Computed values

r2SCAN+U gives Rb4La3PuO8 (R-3m, no. 166) a distance to the convex hull of 0.0 meV atom⁻¹ and a theoretical density of 6.03 g/cm³.